Calculated properties

DFT (PBEsol) run on OH-modified Si(111) with one Si–OH bond at every surface Si atom, band of the symmetric Si-O stretch of O bonded to two Si (mixed with the symmetric Si-C stretch of CH3 bonded to Si; one mode per cell) at the reacting site after the step O-H* + SiMe3(NMe2) → O-SiMe3* + HNMe2, 1.2 nm² surface cell (remark: an idealized termination; the product may have lower forms) finished: harmonic vibrational wavenumber ν̃ = 510 cm^-1
ωB97M-V//ωB97X-D3(BJ) run on gaseous CuF(hfac), name: fluoro(hexafluoroacetylacetonato)copper finished: C(2p) character of the hole left by vertical ionisation = 54 %, O(2p) character of the hole left by vertical ionisation = 39 %, √⟨r²⟩ of the orbital emptied upon vertical ionization = 1.7 Å
RPBE//rev-vdW-DF2 run on reaction Mo((CH3)3CN)2(N(CH3)2)2* → Mo(CH3C(CH2)(CH3)N)((CH3)3CN)(N(CH3)2)2* + H* on Si-terminated tetragonal MoSi2(112) precovered with 2.4 N(CH3)2 per nm², supercell area of 1.65 nm² (remark: the layer rearranges into a higher form than its reference, and a lower one may exist; the reactant is unbound in this method, so this means little) finished: Ea from the adsorbed reactant = 2.14 eV
transition-state theory on HSE06-D3(BJ)//r²SCAN+rVV10 run on amorphous SiO2 with 1.4 free OH per nm², etch step (*O)3SiF + HF(g) → (*O)2SiF2 + *OH (HF breaking the Si-O back bond, with a neighbouring group of the surface as the proton's relay), at the Si that starts bonded to F at 1.58, O at 1.63, O at 1.63 and O at 1.65 Å, whose 1.63 Å bond breaks, 1.45 nm² cell (remark: r2SCAN+rVV10 missed its lab check on barriers; one patch of a glass that a learned potential made; one site of one small amorphous model; other bonds change too; the surface is metastable, as it has a lower form) finished: log₁₀[k(25 °C)/s⁻¹] for reaction from the adsorbed complex = -15.7, log₁₀[k(250 °C)/s⁻¹] for reaction from the adsorbed complex = -3.2
HSE06 on r²SCAN geometries run on amorphous 3:2:1 indium-gallium-zinc oxide, O atom (bonded to 2 In and 1 Ga; 3.28 Å from the defect) at an O vacancy (charge +2; the missing O was bonded to 2 In, 1 Ga and 1 Zn; nearest metals In at 2.5 Å, Zn at 2.5 Å, In at 2.6 Å, Ga at 3.1 Å and Ga at 3.1 Å) (remark: such values missed their lab check; a learned potential made the glass) finished: ¹⁷O C_Q = 4.45 MHz
HSE06 ΔSCF on r²SCAN geometries run on hexagonal gallium mononitride, substitutional Pb on the Ga site (PbGa), charge -1, atom: Pb with 4 N at 2.33 to 2.41 Å, part of the defect (remark: such values missed their lab check, which had only other elements; the frozen core may make Pb's shifts too large) finished: Pb 4f core-level shift with respect to Pb_Ga in the +1 charge state = -2.26 eV
HSE06 hybrid DFT run on O vacancy with added F near the amorphous ZrO₂/amorphous Al₂O₃ interface, 0.1 Å into the a-Al₂O₃ from interface 1 (remark: one site in one model) finished: net magnetic moment (spin only) in charge state -1 = 0.00 μB, shortest bond distance from the F atom, to a neighbouring Al, charge state -1 = 1.790 Å, partial charge of the fluorine atom from intrinsic atomic orbitals, charge state -1 = -0.53 e
r2SCAN meta-GGA run on amorphous In-Ga oxide (In:Ga = 1:5), O atom (bonded to 2 In and 2 Ga; 3.50 Å from the defect) at an O vacancy (charge +2; the missing O was bonded to 1 In and 2 Ga; nearest metals Ga at 1.9 Å, In at 2.2 Å, Ga at 2.3 Å, Ga at 3.2 Å and Ga at 3.3 Å) (remark: not checked against measurements; a learned potential made the glass; without the cell's charged background, about 0.2 eV higher per unit of positive charge; with the core hole its sign may differ) finished: O 1s BE shift (initial state only) vs. mean O BE of the defect-free film = 0.58 eV, ΔEB(O 1s, initial state) with respect to the same site in the defect-free cell = 0.02 eV
r²SCAN+rVV10 run on HF-exposed β-Si₃N₄(0001) with 6.0 NH₂/nm² and 6.0 NH/nm², after 0.7 HF/nm² had adsorbed, reaction HF(g) → HF(surface, split or whole), 1.50 nm² supercell (remark: not checked against measurements) finished: mean reaction energy between zero coverage and this coverage = -1.30 eV
r2SCAN meta-GGA run on indium gallium zinc oxide [P2/m, No. 10], substitutional W on the In site adjacent to antisite Zn on the Ga sublattice (WIn–ZnGa), ordered-cation cell, In site, coordination number 6 (O), d_avg = 2.19 Å, M = 1 μB (q = +1), M = 2 μB (q = 0), metastable at q = +1 (remark: one charge would lose its carrier to a band; such energies were too low in their lab check) finished: vertical photoionisation energy for electron release from charge state 0 = 0.51 eV, Eem^vert (h⁺ capture, initial q = 0) = 1.28 eV
ωB97X-D3(BJ) run on encounter complex of ZrCl₄ and CH₃C(O)OH in the gas-phase protolysis yielding Zr(CH₃C(O)O)Cl₃ and HCl, singlet spin state finished: H–Cl separation for the bond created by the reaction = 2.11 Å, Mayer bond order (MBO) of the H–Cl bond created during the reaction = 0.14
rev-vdW-DF2//r²SCAN+rVV10 run on (100) surface of HfF₄ with one extra HfF₄ unit, ligand transfer F* + Hhfac → hfac* + HF, which hands hfac to the added Hf atom (originally bonded to 6 F), 1.52 nm² supercell (remark: not checked against measurements; the product has a lower form) finished: reaction energy from the most stable bound state found to the separated products = 1.03 eV